First-principles data

Compound, Space group, Method, ΔE_f [eV/atom]
Hf₂V₅Ni₃ intermetallic, #10, DFT (r2SCAN), -0.1
ZnGaN₂ (zinc gallium nitride), #33, DFT (r2SCAN), 0.0
GaMoO2, P21/m, DFT (r2SCAN), -1.6
CrTa₁₇N₉ (chromium tantalum nitride), #1, DFT (r2SCAN), -1.0
Y₂MnCoSn₂ intermetallic, #11, DFT (r2SCAN), -0.5
Sr2La2O5, P21/m, DFT (r2SCAN), -3.3
SnMo₂O₇ (tin molybdenum oxide), #13, r2SCAN+rVV10, -2.0
Nb3Mn3ZnGeSi, P-6, DFT (r2SCAN), -0.4